First-principles data

In₃Ga₂AlP₆ (C2, no. 5) was studied in DFT-PBEsol, where its enthalpy of formation equals -0.3 eV per atom.